Calculated properties

According to r²SCAN+rVV10//rev-vdW-DF2, HCO adsorbed on Mo(110) precovered with 1.1 PhMe per nm² (surface cell area 1.75 nm²) (remark: the same calculation in rev-vdW-DF2 missed its lab check on clean surfaces; the clean surface's cell may differ in width) has a coverage-induced change in adsorption energy from the clean surface (positive if weaker) of -0.02 eV. According to LDA, a bilayer of boron phosphide on WSSe (Se-W-S from the bottom) midway between AbA Bc and AbA Ca stacking (anion positions in capital letters, lowest plane first, strained to remove the lattice mismatch) (remark: not checked against measurements) has a relative energy with respect to AbA Bc stacking of 29.46 meV per unit cell, an interlayer distance between facing atomic planes of 3.390 Å and an electrostatic potential jump from the vacuum below to the vacuum above of -526.5 mV. According to B3LYP-D4/C-PCM, the second transition state in the aqueous cleavage of the Ge-Ge bond of Ge(GeH3)(OH)2-GeH3 (a cluster model of germanium) by F⁻ (1 further explicit water, etchant at 1 mol/L, associative path; at this point: Ge-Ge breaks) has a distance between the central Ge and the leaving Ge of 3.543 Å and a magnitude of the imaginary vibrational frequency of 32 cm-1. At the PW6B95-D3(BJ)//ωB97X-D3(BJ) level, the homogeneous gas-phase protolytic reaction between Ti(OH)2I2 and H2O producing Ti(OH)3I and HI (remark: the same calculation in ωB97M-V missed its lab check on transition metals' reaction enthalpies) shows an enthalpy of reaction at 298 K of 12.6 kJ/mol. At the r²SCAN+rVV10 level, the reaction O-Si(OEt)3* + H2 → O-SiH(OEt)2* + EtOH (co-reactant's ligand exchange; following O-H* + Si(OEt)4 → O-Si(OEt)3* + EtOH; the grafted Si is bonded to one O of the surface) on α-cristobalite SiO2(101) with 4.9 single silanols per nm² (1.63 nm² cell) shows a length of the newly formed Si–H bond in the product of 1.47 Å. At the ωB97X-D3(BJ) level, the transition state of the gas-phase ligand exchange Ta(N(CH3)2)5 + AlH(CH3)2 → TaH(N(CH3)2)4 + Al(N(CH3)2)(CH3)2 (step 2 of 2 on the singlet surface) shows an aluminum–nitrogen distance for the bond that the reaction forms of 1.92 Å and a Mayer bond order of the Al–N bond formed in the reaction of 0.66. According to HSE06 on r²SCAN geometries, Be on B's site at the perfect screw dislocation in BN [F-43m] (Burgers vector 1/2⟨110⟩, line along ⟨110⟩, lowest core structure found, one defect per 10.2 Å of line) (remark: the same calculation in r2SCAN missed its lab check in Si) has a segregation energy to the dislocation for charge state -1, sign chosen so that positive means attraction of 0.72 eV. At the r²SCAN ΔSCF level, an In atom (neighbours O at 2.12, 2.25, 2.26, 2.30 and 2.33 Å; H at 1.79 Å; nearest metal In at 3.15 Å; 1.79 Å from the defect) at interstitial H (charge -1; as H on metal; nearest metals In at 1.8 Å, Zn at 2.6 Å, In at 3.1 Å, Zn at 3.1 Å and Zn at 3.1 Å) in amorphous indium-zinc oxide (1:1 In:Zn) (remark: not checked against measurements; a learned potential made the glass; usually not the lowest form at this charge; without the cell's charged background, about 0.2 eV higher per unit of positive charge) shows an In 3d XPS binding energy shift vs. the mean over In atoms in the defect-free film of -0.34 eV. At the r²SCAN level, carbon replacing oxygen (C_O) in monoclinic O2Zr (O sublattice position coordinated by 4 Zr atoms, mean separation 2.21 Å, total spin magnetization 1 μB (charge state +1), 0 μB (charge state 0), metastable state of the +1 defect) (remark: one charge is never the lowest (negative U); the host also self-traps holes; such energies were too low in their lab check) shows a vertical PL energy, valence band hole captured by the defect at q = 0 of 0.99 eV and a vertical absorption energy for exciting a valence band electron to the defect at charge +1 of 3.19 eV. According to harmonic transition-state theory on optB88-vdW//rev-vdW-DF2, CH3OH* dissociation to CH3O* + H* on CH2CHCH2/Ir(111) with 2.9 CH2CHCH2 species/nm² (surface cell area 1.03 nm²) (remark: the same calculation in rev-vdW-DF2 missed its lab check on clean surfaces' barriers; any barrier to entering the layer is left out) has a log10 of the reactive sticking coefficient at 300 °C, neglecting site blocking by the layer of -3.0. At the r²SCAN+rVV10 level, ZnO (wurtzite), Y content 12.5% of cation sites, compensating cation vacancies 6.25% of cation sites (no applied stress, one SQS realization with cell contents Zn39Y6O48) shows a mean Zn charge state from Bader partitioning, positive for electron loss of 1.28 e, a mean Y charge state from Bader partitioning, positive for electron loss of 2.19 e and a mean O charge state from Bader partitioning, positive for electron loss of -1.31 e. According to RPBE//r²SCAN+rVV10, the etch step (*NH)2(*O)SiF + H2O(g) → (*NH)2SiF(OH) + *OH (H2O breaking the Si-O back bond) on amorphous Si2N2O surface bearing 1.7 NH2 groups, 3.4 OH groups and 3.4 NH groups per square nanometer (before its 1.64 Å bond breaks, the reacting Si has bonded neighbors F at 1.59 Å, O at 1.64 Å and N at 1.69 and 1.71 Å, simulation cell area 1.18 nm²) (remark: r2SCAN+rVV10 missed its lab check on barriers; a lower path may exist; its edge-sharing tetrahedra may be unusually reactive; one patch of a glass that a learned potential made; one site of one small amorphous model; the surface is metastable, as it has a lower form) has an activation energy from the adsorbed state of 1.92 eV, a TS energy relative to isolated reactants of 1.87 eV and a backward activation energy Ea,b of 2.02 eV. According to detailed balance with unit sticking on optB88-vdW//rev-vdW-DF2, H2O2/Pt(111) (remark: the same calculation in rev-vdW-DF2 missed its lab check on binding energies; some starts fell apart, so it may be short-lived) has a desorption rate constant at 200 °C, log10(k/s⁻¹) of 10.4, a desorption rate constant at 300 °C, log10(k/s⁻¹) of 11.2 and a desorption rate constant at 400 °C, log10(k/s⁻¹) of 11.7. According to RPBE at r²SCAN's lattice, a defect pair of a missing silicon atom and boron replacing silicon (v_Si–B_Si) in zinc-blende GeSi (an ordered alloy, charge 0, Cs symmetry, local vibrational mode: the 2nd highest of 3) (remark: the cell may be too small; may depend on the cell's size and k-points) has a harmonic vibrational frequency of 558 cm-1. At the rev-vdW-DF2 level, Sn substituting for Al at the coincidence interface of Al-terminated θ-CuAl2(001) with two sheets of graphene (one solute atom per 1.08 nm², matched at 3:20 surface cells, rotated by 15°, graphene strained by 3.5% and -0.4%) (remark: not checked against measurements; an idealized interface, with no sites tried inside the graphene) shows an E_seg at the most stable segregation site, relative to a substitutional site in bulk CuAl2 (negative if bound) of -0.61 eV. According to r²SCAN with semicore states, a Zn atom (bonded to 5 O at 1.96 to 2.21 Å) in amorphous gallium-zinc oxide (1:1 Ga:Zn) (melt-quench model no. 3, without defects) (remark: such values missed their lab check; a learned potential made the glass) has a nuclear quadrupole coupling constant C_Q of ⁶⁷Zn of -12.0 MHz. At the RPBE//r²SCAN+rVV10 level, the etch step (*Ge)3Ge(NH2) + HF(g) → (*Ge)2GeF(NH2) + *GeH (HF breaking the Ge-Ge back bond) on Ge(111) terminated with one H per outermost Ge atom (1.25 nm² surface cell) (remark: r2SCAN+rVV10 missed its lab check on barriers; a higher saddle may lie on the way; a lower path may exist) shows an activation energy from the adsorbed state of 2.43 eV, a transition state energy with respect to the separated reactants of 2.07 eV and an activation barrier in the reverse direction of 1.20 eV. According to r²SCAN on HSE06 geometries, a defect pair of a missing gallium atom and indium replacing gallium (v_Ga–In_Ga) in hexagonal GaN (charge 0, spin 3/2, about Cs symmetry, nucleus: Ga with 4 N at 1.93 to 1.94 Å, 3.91 Å from the atom with the most spin, mean of 2 alike) (remark: the isotropic part lacks core polarization; in a test radical the isotropic part was over 25% off the all-electron value) has an A_iso(⁶⁹Ga) of -33.0 MHz and a Ga-69 dipolar hyperfine constant A_dip (A∥ = A_iso + 2A_dip) of 1.18 MHz. At the r²SCAN level, a defect pair of zirconium replacing aluminum and silicon replacing aluminum (Zr_Al–Si_Al) in w-AlN (lowest-energy configuration for each charge state) (remark: not checked against measurements) shows an Ω_rel at q = 0 of 7.3 Å³, a strain derivative of the formation energy in charge state 0 under tensile biaxial strain in the (001) plane of -222 meV/%, a lowest slope of formation energy vs. tensile strain among defect orientations, uniaxial stress along [100], charge 0 of -104 meV/% and a strain derivative of the defect formation energy for uniaxial stress along [100] (tensile strain positive), charge state 0, maximum over defect orientations of -59 meV/%. According to HSE, germanium replacing lanthanum (Ge_La) in hexagonal La2O3 (charge 0, spin 1/2, about C3v symmetry, nucleus: Ge with 4 O at 1.89 to 1.93 Å, part of the defect and with the most spin) (remark: this charge is never the stable one; the isotropic part lacks core polarization) has a ⁷³Ge Fermi contact hyperfine interaction of -709 MHz and a ⁷³Ge axial hyperfine parameter b (defined by A∥ = a + 2b) of -12.6 MHz. According to ωB97X-D3(BJ), IrF6 + GeH4 → IrHF5 + GeH3F (gas-phase ligand exchange) has a length of the newly formed Ir–H bond in the first product of 1.59 Å, a first-product Mayer bond order for the newly created Ir–H bond of 0.88, a net atomic charge of Ir in the first product by Hirshfeld partitioning of 0.77 e, a r_Ge–F (new bond in product 2) of 1.75 Å, a MBO(Ge–F) for the new bond in the second product of 0.92 and a partial atomic charge of germanium in the second product (Hirshfeld method) of 0.41 e. At the r²SCAN+rVV10 level, the etch step *PH + HCl(g) → Cl (on 1 In) + *PH-H (HCl splitting its H-Cl bond; once the site has reacted with 1 HCl) on bare InP(110) slab (1.47 nm² surface cell) (remark: its k-points omit Γ, so the gap may be too wide) shows a calculated E_gap (thin slab, incl. surface states, before reaction) of 1.89 eV, a calculated band gap of the thin slab at the transition state, including surface states of 1.90 eV and a calculated band gap of the thin slab with adsorbed products, including surface states of 1.90 eV. According to RPBE ΔSCF on r²SCAN+rVV10 geometries, a C atom (bonded to 2 H, N and C; one of 4 alike) of intact adsorbed Zr(NEtMe)4 on uncovered (111) face of CoSi2 with a terminal silicon–cobalt–silicon trilayer (areal coverage of 0.91 per square nanometer) (remark: not checked against measurements) has a core-level C 1s binding-energy shift (relative to C bonded to 2 H, N and C in gaseous Zr(NEtMe)4, after adding the adsorbate-free surface's work function) of 0.01 eV. According to PBEsol ΔSCF on r²SCAN geometries, a defect pair of beryllium replacing silicon and arsenic replacing silicon (Be_Si–As_Si) in 4H-CSi (4H polytype, charge -1, on the Si site with 4 C at 1.89 to 1.90 Å, atom: Be with 4 C at 1.88 to 1.91 Å, part of the defect) (remark: such values missed their lab check, which had only other elements) has a ΔEB(Be 1s) relative to Be_Si (q = -2) of 0.39 eV. According to PBEsol ΔSCF on r²SCAN+rVV10 geometries, a C atom (in C8H25N4Sn; bonded to 3 H and N; 1.7 Å above the adsorbate-free surface's top heavy atom; one of 6 alike) of reacted Sn(NMe2)4 (turned into C8H25N4Sn (with H from the slab, on Hf and N)) on aminated monoclinic HfO2(001), with 3.8 bridging NH2 and 3.8 bridging OH per nm² (coverage 0.95 per nm²) (remark: not checked against measurements; the surface is metastable, as it has a lower form; other products may be lower) has a C 1s CLS w.r.t. C coordinated to 3 H and 1 N in a free Sn(NMe2)4 molecule of -1.38 eV. At the LAK on r²SCAN geometries level, an In atom (bonded to 6 O; 2.66 Å from the defect) at interstitial H (charge +1; as a hydroxyl; nearest metals Ga at 2.6 Å, In at 2.7 Å, In at 2.7 Å, Zn at 3.2 Å and Ga at 3.2 Å) in amorphous In-Ga-Zn oxide (In:Ga:Zn = 2:3:1) (remark: such values missed their lab check, which had only other elements; a learned potential made the glass; includes a lasting rearrangement of the glass) shows a ¹¹⁵In quadrupolar coupling constant C_Q of 118 MHz. According to r²SCAN+rVV10, the reaction Ge-Se + HCl → Ge-Cl + H-Se of one molecule with one Ge-Se bond in GeSe2 glass (attack on Ge bonded to 4 Se, cleaving one 2.4 Å bond to Se that bridges 2 Ge at 79°, site chosen for low product energy) (remark: barely checked against measurements; a learned potential made the glass; probably about 0.2 eV too low, to judge by coupled cluster on molecules; the highest of 3 saddles) has an E(TS) − E(free molecule) − E(empty glass) of 0.44 eV and a barrier to reaction from the molecule's energetically most favourable state beside the bond of 0.86 eV. According to HSE06 on r²SCAN+rVV10 geometries, polar o-HfO2 with 6.25% of the cations replaced by Gd and 1.56% of the O sites left vacant as compensation (+3% biaxially strained (001) film, disorder represented by a single Hf30Gd2O63 SQS, concerted polarization flip via Pbcm as the oxygens pass between cations from one side of their plane to the other) (remark: not checked against measurements) has a polarization switching barrier of 207.8 meV per formula unit. According to r²SCAN on r²SCAN+rVV10 geometries, a Ti atom (bonded to 4 O, and to N of the surface) of intact adsorbed Ti(OiPr)4 on bare β-Si3N4 (0001) surface (areal coverage of 0.67 per square nanometer) (remark: the surface is metastable, as it has a lower form; less sure, as electrons probably drifted into a level that the hole pulls down) has a Ti Bader charge (core-hole state, incl. hole charge) of 1.95 e and an increase in the adsorbate's Bader electron population with the core hole (an overestimate of the charge transfer) of 0.63. According to r²SCAN, a defect pair of a missing gallium atom and magnesium replacing gallium (v_Ga–Mg_Ga) in zinc-blende GaP [F-43m] (lowest-energy configuration for each charge state) (remark: the pair may not be bound; not checked against measurements) has a relaxation volume in charge state -3 with the Fermi level at the valence band maximum of -6.1 Å³, a relaxation volume in charge state -3 with the Fermi level at the conduction band minimum of 3.0 Å³, a min. slope of formation energy vs. (001) biaxial tensile strain across orientational variants of the defect, q = -3, EF = VBM of 9 meV/%, a (dE_f/dε_∥)_max over orientations, (001) biaxial strain, tension positive, q = -3, EF = E_VBM of 97 meV/%, a strain derivative of the defect formation energy for uniaxial stress along [110] (tensile strain positive), charge state -3, EF at the VBM, minimum over defect orientations of -3 meV/% and a max. dE_f/dε over orientations (uniaxial stress ∥ [110], tensile ε > 0, q = -3, EF = E_VBM) of 101 meV/%. According to CCSD(T)//ωB97X-D3(BJ), the gas-phase dissociative electron attachment e⁻ + HfCl3(OEt) → HfCl3 + OEt⁻ (remark: not checked against measurements) has a 0 K thermochemical threshold energy of 3.81 eV. According to rev-vdW-DF2//r²SCAN+rVV10, the reaction GaCl3(CH3CN)2* + 3 H* (on O) → Ga vacancy holding 3 H + GaCl3(CH3CN)2(g) at a top Ga atom (originally bonded to 3 O) on clean β-Ga2O3(010) surface (1.37 nm² surface cell) (remark: not checked against measurements; a state may be metastable; the surface is metastable, as it has a lower form) has a desorption energy of the volatile etch product of 2.92 eV.